Calculated properties

With HSE06 (on a learned potential's structures, which DFT didn't relax again where its forces were small, with any size correction from that potential's own relaxations, and in HSE06's lattice), we obtain for NdTiO3Cl (#12) a lowest barrier to long-range interstitial H migration with the HSE06 hybrid functional of 0.56 eV.
With a search for hops corrected in HSE06 (with a learned potential, which alone relaxed some or all structures), we obtain for GaAlTiO5 (#62) (ion: H, by: interstitial, directions: 1) (remark: here with no correction for the supercell's size) a lowest barrier to long-range interstitial H migration with the HSE06 hybrid functional of 0.25 eV.
With HSE06 (on a learned potential's structures, which DFT didn't relax again where its forces were small, with any size correction from that potential's own relaxations, and in HSE06's lattice), we obtain for BaYZnFeO5 (#99) (ion: H, by: interstitial, directions: 1) (remark: here with no correction for the supercell's size) a lowest barrier to long-range interstitial H migration with the HSE06 hybrid functional of 0.3 eV.
With HSE06 (on a learned potential's structures, which DFT didn't relax again where its forces were small, with any size correction from that potential's own relaxations, and in HSE06's lattice), we obtain for BaLaMgFeO5 (#99) (ion: H, by: interstitial, directions: 1) a lowest barrier to long-range interstitial H migration with the HSE06 hybrid functional of 0.21 eV.
With HSE06 (on a learned potential's structures, which DFT didn't relax again where its forces were small, with any size correction from that potential's own relaxations, and in HSE06's lattice), we obtain for SrV2O5 (#59) (remark: here with no correction for the supercell's size) a lowest barrier to long-range interstitial H migration with the HSE06 hybrid functional of 0.31 eV.
Calculations on Ba2Fe2O5 (P4/mmm) with HSE06 (on a learned potential's structures, which DFT didn't relax again where its forces were small, with any size correction from that potential's own relaxations, and in HSE06's lattice) yield a lowest barrier to long-range interstitial H migration with the HSE06 hybrid functional of 0.54 eV.
Calculations on Mg2ZnO3 (#63) (ion: H, by: interstitial, directions: 1) with HSE06 (on a learned potential's structures, which DFT didn't relax again where its forces were small, with any size correction from that potential's own relaxations, and in HSE06's lattice) yield a lowest barrier to long-range interstitial H migration with the HSE06 hybrid functional of 0.42 eV.
With HSE06 (on a learned potential's structures, which DFT didn't relax again where its forces were small, with any size correction from that potential's own relaxations, and in HSE06's lattice), we obtain for CaMg15O16 (#51) a lowest barrier to long-range interstitial H migration with the HSE06 hybrid functional of 0.37 eV.
With HSE06 (on a learned potential's structures, which DFT didn't relax again where its forces were small, with any size correction from that potential's own relaxations, and in HSE06's lattice), we obtain for karrooite (magnesium dititanate) a lowest barrier to long-range interstitial H migration with the HSE06 hybrid functional of 0.52 eV.